First-principles data

compound; space group; method; transverse speed of sound in a polycrystal [km/s]; elastic Debye temperature [K]
monoclinic CoRhAs2P2; Pc; MACE-MPA-0 (machine-learned potential); 3.562; 473.9
cubic ordered LaSe0.25S0.75; Pm-3m; PET-OMat-S (machine-learned potential); 2.277; 256.1
Ta3Mo3CN5; P2; PET-OMAD-S (machine-learned potential); 3.909; 594.3
orthorhombic YCo2Ni2Sn6; Fmm2; MACE-MPA-0 (machine-learned potential); 2.228; 276.5